According to r2SCAN molecular dynamics, the recoil ejection of GaBr from the surface of non-crystalline InGaZnO4 with OH, rearranged, then with 5.2 bromine per nm² replacing OH (kick along the outward normal to the group GaBr as a whole with ligands that it shared with its neighbours, which has 4 Ga-O and 1 Br-In bonds to the surface and whose Ga lies 2.33 Å below the highest atom, 1.16 nm² cell at 0 K) (remark: not checked against measurements; a learned potential made the glass) has an estimated outward kinetic energy Ek retained by GaBrO after ejection by a recoil of 16.91 eV of 0.47 eV.